Computed values

[TASK] V2MoTe6 (C2/m), sheet, 2 layers (remark: doubtful): density of states within about 0.2 eV of the Fermi level = 0.276 states/eV per atom
[r2SCAN+rVV10] Sc2Ni3Zn (P63/mmc), (10-10) surface, 4.3 Å film: density of states within about 0.2 eV of the Fermi level = 0.683 states/eV per atom
[GGA-PBEsol] FeCo2Pt, (100) film, about 7 Å thick, with Ru for the outermost Fe: density of states within about 0.2 eV of the Fermi level = 1.236 states/eV per atom, spin polarisation near the Fermi level = -31.22 %, largest spin moment on one atom = 2.779 μB
[GGA-PBEsol] MgZrPtAg (F-43m), (1 1 0) surface, 4.6 Å film: density of states within about 0.2 eV of the Fermi level = 0.890 states/eV per atom
[DFT-LDA] Co2AlSi (P4/mmm): density of states within about 0.2 eV of the Fermi level = 0.477 states/eV per atom, mean Fermi velocity = 3.616 10⁵ m/s
[SOGGA] Hf3Ti2In (Cmmm), (0 1 0) surface, 13.2 Å film: density of states within about 0.2 eV of the Fermi level = 1.618 states/eV per atom
[HSE] Sc2InS, (11-20) film, about 9 Å thick (on the ordered crystal's own axes), with Te for the outermost S: density of states within about 0.2 eV of the Fermi level = 0.515 states/eV per atom
[DFT-LDA] MgIn6Sn2 (P-3m1), (10-10) surface, 9.0 Å film (remark: doubtful): density of states within about 0.2 eV of the Fermi level = 0.309 states/eV per atom
[PBEsol+SOC] NdScGe (I4/mmm), (001) surface, 7.9 Å film: density of states within about 0.2 eV of the Fermi level = 2.900 states/eV per atom, largest spin moment on one atom = 3.197 μB, largest orbital moment on one atom, in size = 2.869 μB
[HSE06+D3(BJ)] Cu2VS4 (P-42m), sheet, 2 layers: density of states within about 0.2 eV of the Fermi level = 0.603 states/eV per atom
[r²SCAN] V3CoNi2 (P4/mmm), (110) surface, 5.3 Å film: density of states within about 0.2 eV of the Fermi level = 1.266 states/eV per atom
[HSE] YRh2GaSi (P4/nmm), (1 0 0) surface, 6.1 Å film: density of states within about 0.2 eV of the Fermi level = 0.295 states/eV per atom
[GGA-PBEsol] Ba4Ag2N (P21/m), (0 1 0) surface, 3.8 Å film (remark: doubtful: the cells may differ in a second way, such as a distortion that only some of them made, so their differences needn't come from the stated change): density of states within about 0.2 eV of the Fermi level = 1.139 states/eV per atom
[WC] Ag5Ga4 (I4/mmm): density of states within about 0.2 eV of the Fermi level = 0.300 states/eV per atom
[HISS] Ta4Nb5 (P-3m1), (10-10) surface, 4.0 Å film: density of states within about 0.2 eV of the Fermi level = 0.928 states/eV per atom
[r²SCAN] RuPtO4 (P21/c), (0 1 0) surface, 9.0 Å film: density of states within about 0.2 eV of the Fermi level = 0.631 states/eV per atom